Calculated properties

r²SCAN+rVV10 predicts that the hydrogen-terminated (100) surface of Si0.5Ge0.5 in the 2×1 reconstruction, each dimer atom singly capped, following adsorption of 19.6 oxygen atoms per square nanometer (1.23 nm² slab cell) (remark: a rebuilt layer, which a real surface needn't reach; from a provisional projection; one random arrangement of the alloy) has a mean ICOHP of the intact back bonds to Ge, Si before the modification (surface Ge bonded to 2 O of the added atoms) of -5.25 eV and a mean ICOHP of the intact back bonds to Ge, Si after the modification (surface Ge bonded to 2 O of the added atoms) of -5.15 eV.